WC run on tetragonal SnSi2Ge3 in No. 119 finished: atomic volume = 24 Å³ per atom
r2SCAN meta-GGA run on rhombohedral La2RuCu3 in No. 166 finished: calculated band gap = 0.0 eV
DFT (PBEsol) run on triclinic YLu3S8 in No. 1, lattice parameters set to YSc3S8 values finished: average nearest-neighbour interatomic distance = 2.427 Å, average nearest-neighbor distance at the 7-coordinate Lu site = 2.659 Å
WC run on tetragonal Pb2TiSiO6 in No. 123 (remark: doubtful) finished: CBM effective mass = 0.59 m_0
GAM run on orthorhombic SrPdAuGe2 in No. 22 finished: atomic volume = 22 Å³ per atom
HSE06 hybrid DFT run on tetragonal AgCdSn in No. 107 finished: atomic volume = 22 Å³ per atom
PBEsol+DMFT run on tetragonal Mn3PtC in No. 115 finished: largest screened d-shell local moment in the paramagnetic phase = 2.437 μ_B, maximum equal-time d-shell moment = 2.932 μ_B
HSE06 hybrid DFT run on tetragonal ZrAuSn2 in No. 123 finished: D(E) averaged from about 0.2 eV below to about 0.2 eV above E_F = 0.356 states/eV per atom, mean Fermi speed = 7.549 10⁵ m/s
PET-OMat-S (machine-learned potential) run on CsCl-type IrAl, uniaxial [001] strain of -1.5% finished: softest optical mode frequency at q = 0 (negative if unstable) = 280.7 cm⁻¹
MACE-MPA-0 (machine-learned potential) run on hexagonal titanium monoarsenide (TiAs) in No. 187, (0001) biaxial strain, ε = -1% (remark: without LO-TO splitting) finished: top zone-centre optical mode = 216 cm⁻¹
MACE-MPA-0 (machine-learned potential) run on NbPtCu4 in F-43m, +1.6% biaxial strain in the (110) plane finished: strain energy per atom = 6.143 meV per atom, mean in-plane stress (negative in compression) = 4.568 GPa
r2SCAN meta-GGA run on rhombohedral K4AgCl5 in No. 166 finished: calculated direct gap E_g,dir = 3.470 eV
MACE-MPA-0 (machine-learned potential) run on rhombohedral YPdAg4 in No. 160 finished: softest optical mode frequency at q = 0 (negative if unstable) = 30.79 cm⁻¹
OFR2 run on orthorhombic Zr2Ni2Sn in No. 65, (010) biaxial strain, ε = +1.5% finished: calculated band gap = 0.0 eV
DFT (PBEsol) run on rhombohedral In5NAs3Sb in No. 160, pressure: 2 GPa (remark: without LO-TO splitting) finished: top zone-centre optical mode = 505 cm⁻¹
DFT (PBEsol) run on monoclinic Cd2TiO4 in No. 12 (remark: without LO-TO splitting) finished: top zone-centre optical mode = 676 cm⁻¹